Computed values

Formula; Case; Functional; Remark; Longitudinal acoustic velocity along c (open circuit) [km/s]
wurtzite AlN with Mg on 25% of the cation sites and Ge on 25% of the cation sites; stress-free, one quasi-random Al24Mg12Ge12N48 cell; LDA; -; 9.28
wurtzite-structure AlN containing 4.17 at.% gallium and 4.17 at.% yttrium relative to total cations; zero external stress, random alloy modelled by one Al₄₄Ga₂Y₂N₄₈ SQS; r2SCAN; -; 10.45
wurtzite-structure AlN containing 8.33 at.% calcium and 8.33 at.% silicon relative to total cations; (0001)-oriented film at -1% biaxial strain, single Al₄₀Ca₄Si₄N₄₈ special quasirandom structure; LDA; not checked against measurements; 10.50
wurtzite ZnO with Na on 25% of the cation sites and Ga on 25% of the cation sites; stress-free, one quasi-random Zn24Na12Ga12O48 cell; HSE06; not checked against measurements; 5.95
wurtzite-structure AlN containing 25 at.% magnesium and 12.5 at.% vanadium relative to total cations; zero external stress, random alloy modelled by one Al₃₀Mg₁₂V₆N₄₈ SQS; HSE06; -; 9.16
silicon-doped wurtzite ZnO (4.17% of the cation sites) with 4.17% compensating cation vacancies; zero external stress, random alloy modelled by one Zn₄₄Si₂O₄₈ SQS; PBEsol; not checked against measurements; 6.11
wurtzite AlN with Zn on 16.7% of the cation sites and Ti on 16.7% of the cation sites; (0001) film at -3% biaxial strain, one quasi-random Al32Zn8Ti8N48 cell; LDA; not checked against measurements; 9.70
indium-doped wurtzite GaN (16.7% of cation sites); (0001)-oriented film at 0% biaxial strain, single Ga₄₀In₈N₄₈ special quasirandom structure; r2SCAN+rVV10; not checked against measurements; 7.64
yttrium-doped wurtzite Al₀.₆₇Sc₀.₃₃N (16.7% of cation sites); (0001)-oriented film at +1% biaxial strain, single Al₂₄Sc₁₆Y₈N₄₈ special quasirandom structure; PBEsol; not checked against measurements; 7.46
wurtzite-structure GaN containing 16.7 at.% zinc and 16.7 at.% hafnium relative to total cations; (0001)-oriented film at 0% biaxial strain, single Ga₃₂Zn₈Hf₈N₄₈ special quasirandom structure; r2SCAN; not checked against measurements; 6.48
wurtzite Zn0.67Mg0.33O with Y on 8.33% of the cation sites and compensating vacancies on 4.17% of the cation sites; stress-free, one quasi-random Zn26Mg16Y4O48 cell; LDA; not checked against measurements; 6.41
lutetium-doped wurtzite Al₀.₆₇Sc₀.₃₃N (4.17% of cation sites); zero external stress, random alloy modelled by one Al₃₀Sc₁₆Lu₂N₄₈ SQS; LDA; -; 7.93
wurtzite Al0.75Sc0.25N with O on 6.25% of the anion sites and compensating vacancies on 2.08% of the cation sites; (0001) film at -3% biaxial strain, one quasi-random Al35Sc12N45O3 cell; r2SCAN+rVV10; not checked against measurements; 10.00
indium-doped wurtzite AlN (33.3% of cation sites); (0001)-oriented film at +1% biaxial strain, single Al₃₂In₁₆N₄₈ special quasirandom structure; PBEsol; not checked against measurements; 8.08
wurtzite-structure Al₀.₆₇Sc₀.₃₃N containing 8.33 at.% magnesium and 8.33 at.% silicon relative to total cations; zero external stress, random alloy modelled by one Al₂₄Sc₁₆Si₄Mg₄N₄₈ SQS; HSE06; -; 8.61
scandium-doped wurtzite GaN (16.7% of cation sites); (0001)-oriented film at +3% biaxial strain, single Ga₄₀Sc₈N₄₈ special quasirandom structure; PBEsol; not checked against measurements; 6.99
charge-compensated wurtzite Al₀.₈₃Sc₀.₁₇N with 4.17% of the cation sites and 4.17% of the N sites vacant; zero external stress, random alloy modelled by one Al₃₈Sc₈N₄₆ SQS; r2SCAN+rVV10; -; 8.91
wurtzite AlN with Zn on 8.33% of the cation sites and Ti on 8.33% of the cation sites; stress-free, one quasi-random Al40Zn4Ti4N48 cell; PBEsol; -; 9.69
wurtzite-structure AlN containing 4.17 at.% lithium and 8.33 at.% silicon relative to total cations; zero external stress, random alloy modelled by one Al₄₂Si₄Li₂N₄₈ SQS; LDA; -; 10.89
lanthanum-doped wurtzite Al₀.₈₃Sc₀.₁₇N (16.7% of cation sites); zero external stress, random alloy modelled by one Al₃₂Sc₈La₈N₄₈ SQS; PBEsol; -; 7.59
gadolinium-doped wurtzite AlN (16.7% of cation sites); (0001)-oriented film at 0% biaxial strain, single Al₄₀Gd₈N₄₈ special quasirandom structure; r2SCAN; not checked against measurements; 8.49
wurtzite GaN with Be on 4.17% of the cation sites and Sn on 4.17% of the cation sites; stress-free, one quasi-random Ga44Be2Sn2N48 cell; r2SCAN; not checked against measurements; 8.07
beryllium-doped wurtzite ZnO (16.7% of cation sites); zero external stress, random alloy modelled by one Zn₄₀Be₈O₄₈ SQS; LDA; not checked against measurements; 6.96
wurtzite GaN in which Be replaces 2.08% of the cations and O replaces 2.08% of the anions; zero external stress, random alloy modelled by one Ga₄₇BeN₄₇O SQS; PBEsol; not checked against measurements; 7.97